orthorhombic ordered Rb2Al2.5In0.5 (space group Imm2), ε_biax = +2% in the (001) plane by GGA-PBEsol => density of states within about 0.2 eV of the Fermi energy 0.097 states/eV per atom, strain energy 4.173 meV/atom, average in-plane stress (tensile positive) 1.003 GPa
V5Cu (space group P4/mmm) by BEEF-vdW => minimum optical phonon frequency ω_min at the Γ point (imaginary modes negative) 92.80 cm^-1
SnGeTe3 (space group P-31m), -3% biaxial strain in the (0001) plane, other dimensions held by LDA+SOC => density of states within about 0.2 eV of the Fermi energy 0.337 states/eV per atom
orthorhombic PdPb3 (space group Pmmn) by r²SCAN => mass density 11.23 g/cc, mean distance to the closest neighbouring atom 2.839 Å, cell parameter a 3.579 Å, cell length b 6.574 Å, cell parameter along the c axis 9.150 Å, d_avg (Pb site to first-shell neighbours) 3.290 Å